Compound & Symmetry & Case & Theory & Work function [eV] \\
\hline
CoAg$_2$Cu$_3$ intermetallic & P$\bar{3}$m1 & (11$\bar{2}$0) facet, thickness t = 8.0 Å & r²SCAN & 4.25 \\
tantalum cobalt nickel silicide (TaCoNiSi$_3$) & R3m & (11$\bar{2}$0) facet, thickness t = 9.6 Å & SOGGA & 4.54 \\